First-principles data

perturbation theory (r2SCAN) predicts that gamma-B has an electronic contribution to the dielectric constant as entered in AMSET of 11.2.
r²SCAN gives Th3N4 (R-3m) a lattice thermal conductivity κa at 300 K from r2SCAN BTE calculations of 5.95 W/(m K), a lattice thermal cond. κ_latt ∥ b (T = 300 K, r2SCAN, Boltzmann eq.) of 5.95 W/(m K), a κL along c at 300 K (r2SCAN-BTE) of 4.57 W/(m K), a phonon mean free path at 50% cumulative lattice thermal conductivity at 300 K (BTE, r2SCAN) of 27.5 nm, an isotropic average of the lattice thermal conductivity tensor at 300 K without isotopic disorder (phonon Boltzmann equation, r2SCAN meta-GGA) of 5.49 W/(m K) and a proportion of heat-carrying phonon scattering due to four-phonon interactions in an r2SCAN BTE calculation at 300 K of 10.0 %.
r2SCAN+rVV10 predicts that the (011) surface of B2F4 (P2_1/c) has a specific surface energy of 0.14 J m-2.
r2SCAN, harmonic predicts that LaTiNbO6 (P312) has a minimum optical phonon frequency at q = 0 (r2SCAN, imaginary given as negative) of -81 cm-1, a r2SCAN wavenumber of the highest optical mode at Γ excluding the non-analytical term of 738 cm-1, a lowest r2SCAN phonon frequency at zone-boundary points q = G/2 (negative if imaginary) of -73 cm-1, a phonon ω_min (r2SCAN, negative if imaginary, else 0) of -81 cm-1 and a maximum phonon frequency (r2SCAN) of 752 cm-1.
r2SCAN with the coupling to phonons predicts that Sc5AsSe4 (Immm) has a γ (r2SCAN) of 20.89 mJ/(mol K²).
r²SCAN predicts that Li2RuO3 (C2/m) has a shear modulus G of 76 GPa and a modulus of elasticity in tension of 188 GPa.
r2SCAN, for the best-conducting or the mean polarisation gives La4Cu3Bi8 (P-4m2) (remark: above a zero of ε1 at 1.76 eV that is too damped to count) an energy ħω_pl of the lowest plasma resonance (highest-conductivity or mean polarisation) of 12.78 eV.
r²SCAN gives Fe3GaGe2 (P6/mmm) a minimum directional plasma frequency of 2.25 eV, a largest principal plasma frequency of 3.07 eV, an a-axis plasma energy ħω_p of 2.25 eV, a plasma frequency along the b axis of 2.25 eV, an unscreened plasma frequency along c of 3.07 eV and a Fermi velocity (RMS average) of 3.46 10⁵ m/s.